compound; space group; method; ΔH_f [eV atom⁻¹]
In2TiF6; P-3m1, no. 164; r2SCAN+U; -2.85